First-principles data

formula, symmetry, case, theory, average volume per atom [Å3/atom]
orthorhombic TaCuZn, "Imma, #74", -, PBE, 14
Na5Ir2(HF2)F10, C2, no spin, r2SCAN, 13